| compound | theory | remark | E$_{m}$ of the substitutional Sn–Rh vacancy pair along [1$\bar{1}$0] [eV] | E$_{m}$ of the substitutional Sn–Rh vacancy pair along [11$\bar{4}$] [eV] | energy barrier for Sn interstitial or interstitialcy migration along [1$\bar{1}$0] [eV] | energy barrier for Sn interstitial or interstitialcy migration along [11$\bar{4}$] [eV] |
|---|---|---|---|---|---|---|
| tin grain boundary diffusion in fcc rhodium at the Σ9 (221)[1$\bar{1}$0] symmetric tilt GB | RPBE | the same calculation in r2SCAN missed its lab check | 1.41 | 1.70 | 0.86 | 1.32 |